Simulation summary

1. K2BaTa3O9 (space group P-3m1), W substituting for Ta (site 2 of 2), 1 in 6: LAK (remark: doubtful: it includes the strain energy of another functional's geometry) substitution energy 3.3 eV
2. Y6Si2SbTe3 (space group P-1), Ga substituting for Si, 1 in 6: DFT (r2SCAN) substitution energy 0.8 eV